Simulation summary

With r2SCAN-D4/SMD//B3LYP-D4 with no outer waters, we obtain for the aqueous conversion of [Cu(HPO4)(H2O)4] (square pyramidal, doublet, ligand bound by 1 phosphoryl O, protonated at phosphoryl O) to [Cu(HPO4)(H2O)4] (octahedral, doublet, ligand bound by 2 phosphoryl O, protonated at phosphoryl O) (ligand, in any protonation state: phosphate) (remark: not checked against measurements) a ΔG° at 25 °C of 1.6 kJ mol⁻¹.
Calculations on the aqueous conversion of [La(HO2)2(H2O)5]⁺ (distorted tricapped trigonal prismatic, singlet, ligand bound by 2 O and 2 OH, protonated at coordinated O ×2) to [La(HO2)2(H2O)6]⁺ (capped square antiprismatic, singlet, ligand bound by 2 O and 1 OH, protonated at O and coordinated O) (balanced by liquid water; ligand, in any protonation state: peroxide) with ωB97M-V/SMD//B3LYP-D4 with no outer waters (remark: not checked against measurements) yield a ΔG° at 25 °C of 18.3 kJ mol⁻¹.